Computed values

## HfI2 (P63/mmc)
HSE06+D3 results
calculated smallest direct band-gap energy E_g,dir: 1.68 eV
density: 8.50 g/cm3
energy relative to competing phases: 20 meV/atom

## black As
HSE06 results
calculated smallest direct band-gap energy E_g,dir: 0.32 eV
observed: band gap = 0.3 eV (black arsenic, direct, bulk)

## ErHS (P-6m2)
r²SCAN results
remark: 4f levels left out
calculated smallest direct band-gap energy E_g,dir: 2.64 eV

## CuTa2O6 (Pbcn)
r²SCAN results
calculated smallest direct band-gap energy E_g,dir: 0.58 eV

## NaSrCaGeN3 (C2/m, no. 12)
r²SCAN results
calculated smallest direct band-gap energy E_g,dir: 2.47 eV

## NaMg4Ag3Sb4 (P-43m, no. 215)
HSE06 results
calculated smallest direct band-gap energy E_g,dir: 0.50 eV

## Sr4GeSiB4O14 (P1, no. 1)
HSE06 results
calculated smallest direct band-gap energy E_g,dir: 6.41 eV

## K4Tl4Al6Si6O24ClF (P23, no. 195)
HSE06 results
calculated smallest direct band-gap energy E_g,dir: 5.25 eV